formula; symmetry; system; method; remark; result
Ir₃Ru₃V₂; #6; -; r²SCAN+SOC; -; near-Fermi-level density of states (DOS, window half-width ≈ 0.4 eV) 0.932 states/eV per atom
L12 Pt₃Fe; #221; platinum-site hafnium, site fraction 1/24; GGA-PBEsol; "not the ground state; doubtful"; total spin magnetic moment of the cell 32.04 Bohr magnetons